According to HSE06, Y5ScAl2O2 [Amm2, No. 38] has a theoretical energy gap of 0.0 eV.

At the r2SCAN+SOC level, Sc2W2BC2 [P1] shows a theoretical energy gap of 0.0 eV.

At the HSE06+D3 level, ScCl3 [Pmmn, No. 59] shows a theoretical energy gap of 4.3 eV.

According to PBEsol, CrPt4 [I4/m, No. 87] (remark: not the ground state) has a theoretical energy gap of 0.0 eV.

According to RS-DDH, TeSe2 [C2, No. 5] has a theoretical energy gap of 1.0 eV.

According to GFN1-xTB (tight binding), ZrSeS [P-4m2, No. 115] (ε = +1% along [100], all other strain components zero) has a theoretical energy gap of 0.5 eV. When ZrSeS (P-3m1) is measured, the band gap is 1.46 eV (single crystal, n-type, approximate).

At the PBEsol level, Sc3Au2Ga4 [C2/m] shows a theoretical energy gap of 0.0 eV.

According to PBEsol, TaTiMo5Pd [Immm, No. 71] (in the unit cell of TaTiNb5Pd) has a theoretical energy gap of 0.0 eV.

At the HSE06 level, Re2MoTe6 [C2/m, No. 12] shows a theoretical energy gap of 0.0 eV.

According to revTPSS, Cd2SnO3 [P-3m1, No. 164] has a theoretical energy gap of 0.0 eV.

According to HSE06, pyrite-type GeN2 [Pa-3] (+1% biaxial strain in the (001) plane, other dimensions held) has a theoretical energy gap of 3.6 eV.

At the r2SCAN+D3(BJ) level, TiPtSe2Te2 [P3m1, No. 156] (-1.5% axial strain in the [1-100] direction) shows a theoretical energy gap of 0.0 eV.

At the r2SCAN level, HfCuGa2 [Cmcm, No. 63] (2 GPa) shows a theoretical energy gap of 0.0 eV.

At the HSE06 level, TaMo15 [Pm-3m, No. 221] ((001)-plane biaxial strain: +1.5%, cell clamped out of plane) shows a theoretical energy gap of 0.0 eV.

At the HSE06 level, La4SiGe3 [Cm, No. 8] shows a theoretical energy gap of 0.0 eV.

According to WC, Na2ZnSiTe4 [I-4, No. 82] has a theoretical energy gap of 1.5 eV.

According to HSE06, CdZn7O8 [P3m1, No. 156] ((11-20) in-plane biaxial strain of +1%) has a theoretical energy gap of 1.7 eV.

At the PBEsol+SOC level, HgCd3Se3Te [P3m1, No. 156] shows a theoretical energy gap of 0.0 eV.

According to LDA, La2Co [R-3m] has a theoretical energy gap of 0.0 eV.

According to DD-r2SCANH, Ag3AuCd2O8 [P-1, No. 2] has a theoretical energy gap of 2.0 eV.

At the HSE06 level, In2B2N3As [Imm2] shows a theoretical energy gap of 0.7 eV.

At the HSE06 level, Sc6GeTe3Se2 [C2/m, No. 12] (in the unit cell of Y6GeTe3Se2) shows a theoretical energy gap of 0.0 eV.

At the HSE12 level, Ir6Zn3Al2Ga [Cmmm, No. 65] shows a theoretical energy gap of 0.0 eV.

According to r2SCAN, Rh4CuZnGa2 [P4/mmm, No. 123] has a theoretical energy gap of 0.0 eV.

At the r2SCAN level, Zr3Sc3Rh4In6 [Amm2, No. 38] (16 GPa) shows a theoretical energy gap of 0.0 eV.

According to r2SCAN+rVV10, ZrCrSb [Pnma, No. 62] (+0.8% axial strain in the [010] direction) has a theoretical energy gap of 0.0 eV.

At the HSE06 level, NbRu3 [I4/mmm, No. 139] (-2.4% axial strain in the [001] direction) shows a theoretical energy gap of 0.0 eV. Experimentally, unstrained NbRu3 (phase not stated) has a band gap of 0 eV (a metal, no gap).

According to GW (G0W0 from r2SCAN), Rb2KAg3Sb2 [R-3m, No. 166] ((10-10) in-plane biaxial strain of -1%) has a theoretical energy gap of 1.9 eV.

According to DD-r2SCANH, Rb3NbO4 [I-42m, No. 121] ((100) in-plane biaxial strain of +3%) has a theoretical energy gap of 6.7 eV.

At the r2SCAN level, Ca2Ni3CuSnSi [P3m1, No. 156] (in the unit cell of Ca2Ni3CuSiGe) shows a theoretical energy gap of 0.0 eV.

According to evGW0@PBEsol, In3GaSe4 [R3m, No. 160] has a theoretical energy gap of 1.2 eV.

According to TASK, In4B3As7 [R3m] has a theoretical energy gap of 0.0 eV.